Crystal  Symmetry  Theory  Elastic constant C44 [GPa]  VRH Poisson's ratio  Longitudinal wave velocity of the polycrystalline aggregate [km/s]  Polycrystalline transverse sound velocity [km/s]  Debye temperature from elastic wave velocities [K]
HfAgCuAl  F-43m  DFT (PBEsol)  60.76  0.381  4.387  1.925  257.2
PbTl₂Se₂O₈  R3̄m, no. 166  SevenNet-0 (machine-learned potential)  3.66  0.339  1.631  0.806  102.4